transition-state theory on optB88-vdW//r2SCAN+rVV10 (no better than guessing on published processes) predicts that the initial uptake of B2H6 with no inhibitor on Si0.5Ge0.5(100)-(2×1), with one Cl on each dimer atom versus amorphous SiO2 with 4.1 OH per nm² (precursor pressure of 10 Pa) (remark: r2SCAN+rVV10 missed its lab check on sticking probabilities; first steps on ideal surfaces, not a film's selectivity; one patch of a glass that a learned potential made; the limits are for a further step that takes 1 s or no time; the slab has a lower form; this approach missed its lab check on selectivity; uptake on Cl-terminated SiGe may be too low) has a lower limit of the log10 uptake rate ratio (Cl-terminated SiGe to SiO2) at 400 °C of -13.4, a lower limit of the log10 uptake rate ratio (Cl-terminated SiGe to SiO2) at 500 °C of -13.4, a lower limit of the log10 uptake rate ratio (Cl-terminated SiGe to SiO2) at 600 °C of -13.4, a high end of the range of log10 uptake rate ratios for Cl-capped SiGe over SiO2 at 400 °C of -6.7, a high end of the range of log10 uptake rate ratios for Cl-capped SiGe over SiO2 at 500 °C of -5.8 and a high end of the range of log10 uptake rate ratios for Cl-capped SiGe over SiO2 at 600 °C of -5.1.